Computed values

Crystal, Space group, Case, Functional, Remark, Least direct gap by G0W0 from r2SCAN [eV], Excess of the least direct gap over the band gap by G0W0 from r2SCAN [eV]
orthorhombic SmKF4, "Pnma, No. 62", -, G₀W₀@r2SCAN, 4f levels left out, 11.63, 0.07
pyrochlore Hf2Y2O7, "Fd-3m, No. 227", -, G₀W₀@r2SCAN, -, 5.40, 0.00
orthorhombic MgB4, "Pnma, No. 62", start: r²SCAN, G₀W₀@r2SCAN, -, 1.22, 0.43
Ba2ErBiO6, C2/m, start: r²SCAN, G₀W₀@r2SCAN, 4f levels left out, 4.35, 0.05